Formula  Symmetry  Method  Remark  Magnetization M [Bohr magnetons per atom]
Ba3SiO4Te  #1  DFT-PBE  -  0.00
PuO2(OH)2·H2O  #1  r2SCAN+rVV10  the magnetic order is undecided  0.20
copper magnesium oxide CuMgO2  #67  DFT-r2SCAN  -  0.00
tin vanadium technetium oxide SnV2TcO8  #12  r2SCAN+U  -  0.42